Task: estimate the r²SCAN result for Sc2IrIn (Fm-3m).
Answer: minimum over directions of the r2SCAN phonon-limited resistivity ρ at 300 K 48.16 uOhm cm, ρ_max/ρ_min over crystal directions in r2SCAN 1.00, phonon-limited resistivity at 77 K from the Ziman formula (r2SCAN) 10.59 uOhm cm, phonon-limited (1/ρ)(dρ/dT) at T = 300 K 0.344 % per K, electron transport lifetime τtr at 300 K (Drude model, r2SCAN) 6.8 fs and plasma energy ħω_p (r2SCAN) 3.85 eV

Q: What does r2SCAN, from the optical spectrum give for La2Ni3ZnSi4 (P-4m2)?
A: The Drude plasma frequency is 4.39 eV.

Q: What does HSE06 give for rhombohedral LaGaO3 (R-3c) (wavelength: 589)?
A: The index of refraction at λ = 589 nm (HSE06) is 2.06 and the birefringence Δn (λ = 589 nm, HSE06 bands) is 0.042.

Q: What does HSE06 with spin-orbit coupling where it matters, at 300 K give for BaAg2SnS4 (I222)?
A: The density of states effective mass for electrons mde with the HSE06 hybrid functional is 0.32 m_e.

Task: estimate the HSE06 result for Sc3NS3 (Pnma).
Answer: E_form -2.04 eV atom⁻¹

Q: What does HSE06 give for SnW2O8 (P2/c)?
A: The volume per atom is 12.3 Å³ per atom.

Task: estimate the HSE06 result for Sr3Ga2P4 (C2/c).
Answer: calculated minimum vertical gap between the valence and conduction bands 1.88 eV and calculated SOC-corrected band gap 1.78 eV

Q: What does r²SCAN give for the SnAsN3 (10-2) surface (P21) (remark: may be polar)?
A: The E_surf is 0.79 J/m2.

Q: What does r²SCAN give for V3Sn (Pm-3n)?
A: The magnetic moment per atom is 0.00 μ_B/atom.

Task: estimate the r2SCAN+rVV10 result for In3Se2 (R-3m).
Answer: volume per atom 26.3 Å³ per atom

Task: estimate the r2SCAN+rVV10 result for the (10-10) surface of Sr2ZnSbP (P-6m2).
Answer: E_surf 0.45 J/m2

Q: What does PBE0 give for LaZrSbO6 (P312)?
A: The static k value is 17.5.